First-principles data

At the PBEsol on HSE06 geometries level, a pair made of a Sn dopant on a Ga site and an O self-interstitial in monoclinic InGaZnO4 [#10] (Ga and Zn ordered in rows, charge 0, spin 1/2, about C1 symmetry, nucleus: Zn with 5 O at 1.94 to 2.14 Å, 2.14 Å from the atom with the most spin, mean of 2 alike) (remark: this charge is never the stable one; the isotropic part lacks core polarization) shows an isotropic hyperfine coupling constant of ⁶⁷Zn of -15.0 MHz and a Zn-67 anisotropic HFCC A_dip (A∥ = A_iso + 2A_dip) of 0.92 MHz.

At the PBEsol on HSE06 geometries level, an Ag dopant on a Zn site in wurtzite ZnO [#186] (charge +1, spin 1, about Cs symmetry, nucleus: Zn with 4 O at 1.95 to 2.03 Å, 3.24 Å from the atom with the most spin) (remark: the isotropic part lacks core polarization) shows an isotropic hyperfine coupling constant of ⁶⁷Zn of -3.84 MHz and a Zn-67 anisotropic HFCC A_dip (A∥ = A_iso + 2A_dip) of 0.54 MHz.